{"compound": "(0 0 1)-oriented V₂MoAu surface", "space_group": "P4/nmm", "system": "12.3 Å thick film", "method": "DFT (PBEsol)", "near-Fermi-level density of states (DOS, window half-width ≈ 0.2 eV) [states/eV per atom]": 0.886}
{"compound": "(1 1 0)-oriented Ti₅NbCo₄ surface", "space_group": "P4/mmm", "system": "6.3 Å thick film", "method": "BEEF-vdW", "remark": "doubtful: it includes the strain energy of another functional's geometry", "E_surf [J/m^2]": 2.00}
{"compound": "ordered Mg₀.₂₅Zn₀.₇₅O", "space_group": "Pmc2₁", "system": "N(O) center (site 1 of 4), x_N = 12.5%", "method": "r2SCAN meta-GGA", "net spin magnetisation per cell [μ_B]": 1, "max. atomic spin moment ms [μ_B]": 0.632}
{"compound": "ZrTi₂MoN₂", "space_group": "P2/m", "method": "DFT-LDA", "near-Fermi-level density of states (DOS, window half-width ≈ 0.4 eV) [states/eV per atom]": 0.517}